Computed values

monoclinic Ag2CuSn in P21/m, (010)-oriented surface, slab thickness = 6.8 Å
functional: PBEsol
density of states within about 0.2 eV of the Fermi level: 0.331 states/eV per atom

orthorhombic RuNiGe2 in Pmc21, (010)-oriented surface, slab thickness = 6.2 Å
functional: PBEsol
density of states within about 0.2 eV of the Fermi level: 0.598 states/eV per atom

In in Im-3m, (110) surface, 5.4 Å film
functional: PBEsol
density of states within about 0.2 eV of the Fermi level: 0.652 states/eV per atom

delta-WN
functional: PBEsol
density of states within about 0.2 eV of the Fermi level: 0.496 states/eV per atom
mean Fermi velocity: 7.239 10⁵ m/s

hexagonal TiSe in P63/mmc
functional: LDA
density of states within about 0.2 eV of the Fermi level: 0.599 states/eV per atom

HfSi2, (110) film, about 11 Å thick
functional: PBE
density of states within about 0.2 eV of the Fermi level: 0.383 states/eV per atom

L11 NiCu in R-3m, (11-20)-oriented surface, slab thickness = 7.4 Å
functional: optB88-vdW
density of states within about 0.2 eV of the Fermi level: 1.243 states/eV per atom

tetragonal LiTiO2 in P4/mmm, (110)-oriented surface, slab thickness = 8.4 Å
functional: PBE
density of states within about 0.2 eV of the Fermi level: 0.271 states/eV per atom

AlCu in C2/m, (100) surface, 3.8 Å film
functional: r2SCAN
density of states within about 0.2 eV of the Fermi level: 0.496 states/eV per atom

trigonal ZrV2N3 in P-3m1, (10-10)-oriented surface, slab thickness = 5.2 Å
functional: PBEsol
density of states within about 0.2 eV of the Fermi level: 0.498 states/eV per atom

MnP-type WP, (100)-oriented surface, slab thickness = 14.2 Å
functional: LDA
density of states within about 0.2 eV of the Fermi level: 0.486 states/eV per atom

delta′-Ti2N
functional: PBE
density of states within about 0.2 eV of the Fermi level: 0.438 states/eV per atom

Li2F in P-3m1, (11-20) surface, 4.3 Å film
functional: PBEsol
density of states within about 0.2 eV of the Fermi level: 0.243 states/eV per atom

hexagonal LuThAl6 in P-6m2, (11-20)-oriented surface, slab thickness = 12.6 Å
functional: r2SCAN
density of states within about 0.2 eV of the Fermi level: 0.437 states/eV per atom

monoclinic ordered Hf0.5Ti0.5SSe in P2/m
functional: optB88-vdW
remark: doubtful
density of states within about 0.2 eV of the Fermi level: 0.130 states/eV per atom

tetragonal ordered Mg0.5Zn0.5Se in P4/mmm
functional: PBEsol
remark: doubtful
density of states within about 0.2 eV of the Fermi level: 0.156 states/eV per atom